Computed values

Formula  Symmetry  Method  Remark  Result
CoPdCu2In  P3m1  SCAN  not the ground state  calculated VBM–CBM gap 0.00 eV
InBP2  R3m  DFT-PBEsol  -  atomic volume 17.9 Å³ per atom